Computed values

crystal	case	theory	remark	initial-state O 1s core-level binding energy shift relative to the O average in the defect-free film [eV]	O 1s binding energy shift in the initial-state approximation, relative to the same atom without the defect [eV]
amorphous InGaZnO4 of low density (5.24 g/cm³)	O atom (bonded to 2 In and 1 Ga; 2.98 Å from the defect) at interstitial H (charge -1; as H on metal; nearest metals Zn at 1.8 Å, In at 1.9 Å, In at 2.8 Å, Ga at 2.8 Å and In at 3.1 Å)	DFT (r2SCAN)	not checked against measurements; a learned potential made the glass; usually not the lowest form at this charge; without the cell's charged background, about 0.2 eV higher per unit of positive charge; with the core hole its sign may differ	-0.42	0.27